Crystal; Space group; Case; Functional; Remark; Result; experimental value
monoclinic In4Te2SeS; No. 8; 2D slab, number of layers: 1; PBE+D3(BJ); -; formation enthalpy -0.3 eV atom⁻¹; -
wurtzite AlAs; No. 186; neutral hydrogen in an interstitial position, 36-atom supercell, Al-rich conditions; PBEsol; doubtful: it includes the strain energy of another functional's geometry; defect formation enthalpy ΔHf 1.7 eV; -
orthorhombic TaNb3O8(010) surface; No. 65; 10.5 Å slab; RPBE; -; calculated Eg 0.0 eV; -
monoclinic TiSnPtSe6; No. 8; -; PET-OMat-S+D3(BJ) (machine-learned potential); -; lowest zone-center optical phonon frequency (negative if imaginary) 61.07 cm-1; -
monoclinic Ga3AlN2P2(010) surface; No. 8; 8.8 Å slab; PBE; -; electron affinity 3.9 eV; -
trigonal W2S3Se; No. 156; iron atom occupying a tungsten lattice site (next to 6 S), +1% biaxial strain in the (0001) plane, 1/8 doping; PBE+D3(BJ); -; "net spin magnetization integrated over the cell 2 μ_B; largest atomic spin magnetic moment 1.799 μ_B"; -
La2SO6; C2/c; (001) surface, 7.9 Å film; PBE; doubtful: it includes the strain energy of another functional's geometry; surface energy σ 0.8 J/m^2; -
cubic CrSi(001) surface; No. 198; 11.4 Å slab; r2SCAN; doubtful; calculated Eg 0.0 eV; bulk CrSi (P213): band gap 0 eV (metallic, no gap)
W2SSe2Te; Cm; sheet, 1 layer; r2SCAN+D3(BJ); -; CBM effective mass 0.43 m_e; -
antiperovskite Li3OCl; -; neutral vacant oxygen site, 40-atom supercell, elemental reference states; LDA; -; defect formation enthalpy ΔHf 7.4 eV; -
Zr2NbC2N; P-3m1; W substituting for Nb, 1 in 4; r2SCAN+SOC; -; density of electronic states g(E) within roughly 0.4 eV on either side of the Fermi level 0.248 states/eV per atom; -
monoclinic CdZn3S3Se; No. 8; -; BLYP+D3; -; atomic volume 22 Å³/atom; -